compound & symmetry & system & method & result \\
\hline
(0 1 0)-oriented monoclinic CsPdBr$_3$ surface & C2/m, #12 & 10.7 Å thick film & DFT (r2SCAN) & IP 6.44 eV \\
Fe6Co & I4/mmm & (001) surface, 9.8 Å film & DFT-PBEsol & average distance from each atom to its closest neighbor 2.408 Å; slab thickness d between the centres of the outermost atoms 8.393 Å; minimum nearest-neighbour distance 2.398 Å \\
(0 0 1)-oriented monoclinic Sr$_2$Pt$_2$Al$_3$ surface & C2/m, #12 & 6.5 Å thick film & r2SCAN+SOC & WF 3.56 eV \\
rhombohedral LiNiF$_3$ & R$\bar{3}$, #148 & neutral Ni on the Li site, relative to the pure elements, supercell of 40 atoms & DFT (r2SCAN) & defect formation enthalpy ΔH$_f$ 5.23 eV \\